{"compound": "pristine (001) facet of C54-type TiSi2", "system": "surface Si atom (bonded to H, Si and 4 Ti; level with the adsorbate-free surface's top heavy atom) beside reacted HBr (split into Br (on Ti) and H (on Si and Ti)), at a coverage of 0.64/nm²", "method": "r2SCAN on r2SCAN+rVV10 geometries", "remark": "the thin slab distorts; the surface is metastable, as it has a lower form; other products may be lower", "Bader charge of Si (ground state) [e]": 0.00, "Bader charge of Si (with the core hole, counting its charge) [e]": -0.67}
{"compound": "bare Si(100), with buckled dimers (p(2×2))", "system": "surface Si atom (bonded to 3 Si, and to C of the adsorbate; 0.3 Å below the adsorbate-free surface's top heavy atom) beside intact adsorbed CoCp(CO)2, coverage 0.85 per nm²", "method": "r2SCAN on r2SCAN+rVV10 geometries", "remark": "partly dissociated, with a bond stretched by over 18%", "Bader charge of Si (ground state) [e]": 0.85, "Bader charge of Si (with the core hole, counting its charge) [e]": -0.69}